{"compound": "rutile titanium dioxide", "system": "titanium-site technetium (TcTi), net spin 2 μB at charge -1 and 3 μB at charge -2", "method": "DD-r2SCAN", "remark": "depends on the cell's size", "charge-state transition level (-/2-) referenced to the VBM [eV]": 3.09, "charge-state transition level (-/2-) under the CBM [eV]": 0.39}
{"compound": "amorphous oxide of In and Zn in the atomic ratio 1:5", "system": "Zn atom (bonded to 4 O at 1.93 to 2.11 Å), defect-free, quenched sample 5", "method": "r2SCAN with semicore states", "remark": "such values missed their lab check; a learned potential made the glass", "⁶⁷Zn C_Q [MHz]": 22.1}
{"compound": "a-In–Ga–Zn–O with cation ratio In:Ga:Zn = 2:1:3", "system": "O atom (bonded to 1 In and 3 Zn; 3.83 Å from the defect) at interstitial H (charge -1; as a hydroxyl; nearest metals Zn at 2.1 Å, Zn at 2.3 Å, Zn at 2.4 Å, In at 2.5 Å and In at 2.7 Å)", "method": "r²SCAN", "remark": "not checked against measurements; a learned potential made the glass; the structure isn't a minimum in HSE06; metals trap two of the electrons, and in HSE06 such forms are almost never as stable as charge +1; includes a lasting rearrangement of the glass; without the cell's charged background, about 0.2 eV higher per unit of positive charge; with the core hole its sign may differ", "O 1s binding energy shift in the initial-state approximation, relative to the O mean in the pristine film [eV]": 0.08, "initial-state ΔBE(O 1s) vs. the same atom without the defect [eV]": -0.04}
{"compound": "amorphous oxide of Ga and Zn in the atomic ratio 2:1", "system": "Ga atom (neighbours O at 1.88, 1.89, 1.90, 1.99 and 2.12 Å; nearest metal Ga at 2.88 Å; 6.07 Å from the defect) at an O vacancy holding one H (charge 0; as H on metal; the missing O was bonded to 2 Ga and 2 Zn; nearest metals Zn at 1.9 Å, Ga at 2.0 Å, Zn at 2.4 Å, Ga at 2.4 Å and Zn at 3.4 Å)", "method": "LAK on r2SCAN geometries", "remark": "a learned potential made the glass; it may ionize in a larger cell; this form is never the stable one in HSE06", "s contribution to the local spin moment in the PAW sphere [electrons]": 0.007, "p contribution to the atom's net spin in its projector augmented-wave (PAW) sphere [electrons]": 0.004, "local d spin magnetization in the PAW sphere [electrons]": 0.001}